Calculated properties

* orthorhombic Ag₃VSe₂S₂ in Cmm2: r2SCAN + spin-orbit coupling valence spin splitting 9 meV, valence spin splitting coefficient α 0.22 eV Å, conduction spin splitting 0.00 meV
* orthorhombic Rb₂Pt(CN)₄ (rubidium tetracyanoplatinate) in Imma: r2SCAN + spin-orbit coupling valence spin splitting 0.00 meV, valence spin splitting coefficient α 0.00 eV Å, conduction spin splitting 0.00 meV, conduction spin splitting coefficient α 0.00 eV Å
* Ba2MgF6 in P-3m1: r2SCAN + spin-orbit coupling valence spin splitting 0.00 meV, valence spin splitting coefficient α 0.00 eV Å, conduction spin splitting 0.00 meV, conduction spin splitting coefficient α 0.00 eV Å
* rhombohedral KCa₂NpO₆ in R3: r2SCAN + spin-orbit coupling valence spin splitting 46 meV, valence spin splitting coefficient α 0.23 eV Å, conduction spin splitting 27 meV
* CaPdGeO5 in C2/c: r2SCAN + spin-orbit coupling valence spin splitting 0.00 meV, valence spin splitting coefficient α 0.00 eV Å, conduction spin splitting 0.00 meV, conduction spin splitting coefficient α 0.00 eV Å
* SrBr2 in Pnma: r2SCAN + spin-orbit coupling valence spin splitting 0.00 meV, valence spin splitting coefficient α 0.00 eV Å, conduction spin splitting 0.00 meV, conduction spin splitting coefficient α 0.00 eV Å
* rhombohedral K₂PbBeBr₆ in R3: r2SCAN + spin-orbit coupling valence spin splitting 30 meV, valence spin splitting coefficient α 0.13 eV Å, conduction spin splitting 24 meV, conduction spin splitting coefficient α 0.19 eV Å
* K2CuVSe4 in Fddd: r2SCAN + spin-orbit coupling valence spin splitting 0.00 meV, valence spin splitting coefficient α 0.00 eV Å, conduction spin splitting 0.00 meV, conduction spin splitting coefficient α 0.00 eV Å
* orthorhombic MgBeTe₂ in Pmn2₁: r2SCAN + spin-orbit coupling valence spin splitting 0.00 meV, valence spin splitting coefficient α 0.24 eV Å, conduction spin splitting 0.00 meV
* rhombohedral Rb₂CeU₃O₁₂ in R-3m: r2SCAN + spin-orbit coupling valence spin splitting 0.00 meV, valence spin splitting coefficient α 0.00 eV Å, conduction spin splitting 0.00 meV, conduction spin splitting coefficient α 0.00 eV Å
* orthorhombic In₂PaNbO₈ in Cmmm: r2SCAN + spin-orbit coupling valence spin splitting 0.00 meV, valence spin splitting coefficient α 0.00 eV Å, conduction spin splitting 0.00 meV, conduction spin splitting coefficient α 0.00 eV Å
* KSeBr3 in P21/m: r2SCAN + spin-orbit coupling valence spin splitting 0.00 meV, valence spin splitting coefficient α 0.00 eV Å, conduction split off energy 0.10 eV, conduction spin splitting 0.00 meV, conduction spin splitting coefficient α 0.00 eV Å
* monoclinic K₂Li₂PdO₄ in C2/m: r2SCAN + spin-orbit coupling valence spin splitting 0.00 meV, valence spin splitting coefficient α 0.00 eV Å, conduction spin splitting 0.00 meV, conduction spin splitting coefficient α 0.00 eV Å
* monoclinic Na₈P₂S in C2/m: r2SCAN + spin-orbit coupling valence spin splitting 0.00 meV, valence spin splitting coefficient α 0.00 eV Å, conduction spin splitting 0.00 meV, conduction spin splitting coefficient α 0.00 eV Å
* rhombohedral RbInICl in R3m: r2SCAN + spin-orbit coupling valence spin splitting 180 meV, conduction spin splitting 0.00 meV
* orthorhombic K₃Ir(CN)₆ in Pbcn: r2SCAN + spin-orbit coupling valence spin splitting 0.00 meV, valence spin splitting coefficient α 0.00 eV Å, conduction spin splitting 0.00 meV, conduction spin splitting coefficient α 0.00 eV Å
* Li2LaIO6 in R-3: r2SCAN + spin-orbit coupling valence spin splitting 0.00 meV, valence spin splitting coefficient α 0.00 eV Å, conduction spin splitting 0.00 meV, conduction spin splitting coefficient α 0.00 eV Å
* beta-calcium borohydride in P4₂/m: r2SCAN + spin-orbit coupling valence spin splitting 0.00 meV, valence spin splitting coefficient α 0.00 eV Å, conduction spin splitting 0.00 meV, conduction spin splitting coefficient α 0.00 eV Å
* monoclinic Sn₂P₂Se₆ (tin selenohypodiphosphate) in P2₁/c: r2SCAN + spin-orbit coupling valence spin splitting 0.00 meV, valence spin splitting coefficient α 0.00 eV Å, conduction spin splitting 0.00 meV, conduction spin splitting coefficient α 0.00 eV Å
* orthorhombic BaSrLaBiO₆ in P222: r2SCAN + spin-orbit coupling valence spin splitting 0.00 meV, valence spin splitting coefficient α 0.11 eV Å, conduction spin splitting 0.00 meV
* orthorhombic CsPH₂ in Imm2: r2SCAN + spin-orbit coupling valence spin splitting 0.00 meV, conduction spin splitting 0.00 meV
* monoclinic C₁₄H₉BrO₃S in P2₁: r2SCAN + spin-orbit coupling valence spin splitting 0.00 meV, conduction spin splitting 0.00 meV
* monoclinic CsRb₂Pb₂F₇ in C2/m: r2SCAN + spin-orbit coupling valence spin splitting 0.00 meV, valence spin splitting coefficient α 0.00 eV Å, conduction spin splitting 0.00 meV, conduction spin splitting coefficient α 0.00 eV Å
* Ba2HgTeO6 in C2/m: r2SCAN + spin-orbit coupling valence spin splitting 0.00 meV, valence spin splitting coefficient α 0.00 eV Å, conduction spin splitting 0.00 meV, conduction spin splitting coefficient α 0.00 eV Å
* triclinic C₉H₁₂Cl₂N₄ in P-1: r2SCAN + spin-orbit coupling valence spin splitting 0.00 meV, valence spin splitting coefficient α 0.00 eV Å, conduction spin splitting 0.00 meV, conduction spin splitting coefficient α 0.00 eV Å
* triclinic AlSeCl₇ in P1: r2SCAN + spin-orbit coupling valence spin splitting 29 meV, conduction spin splitting 52 meV
* Ag5AuF6 in C2/m: r2SCAN + spin-orbit coupling valence spin splitting 0.00 meV, valence spin splitting coefficient α 0.00 eV Å, conduction spin splitting 0.00 meV, conduction spin splitting coefficient α 0.00 eV Å
* orthorhombic Ge₂ON₂ in Cmc2₁: r2SCAN + spin-orbit coupling valence spin splitting 0.00 meV, conduction spin splitting 0.00 meV
* monoclinic As₂O₃ (arsenic trioxide) in C2: r2SCAN + spin-orbit coupling valence spin splitting 0.00 meV, valence spin splitting coefficient α 0.05 eV Å, conduction spin splitting 16 meV, conduction spin splitting coefficient α 0.14 eV Å
* Li2PbMgO4 in I-4m2: r2SCAN + spin-orbit coupling valence spin splitting 22 meV, valence spin splitting coefficient α 0.18 eV Å, conduction spin splitting 0.00 meV
* monoclinic Be(NH₃)₂Cl₂ in P2₁/c: r2SCAN + spin-orbit coupling valence spin splitting 0.00 meV, valence spin splitting coefficient α 0.00 eV Å, conduction spin splitting 0.00 meV, conduction spin splitting coefficient α 0.00 eV Å
* monoclinic Ag₃Cl₃F₂ in Cm: r2SCAN + spin-orbit coupling valence spin splitting 14 meV, valence spin splitting coefficient α 0.06 eV Å, conduction spin splitting 19 meV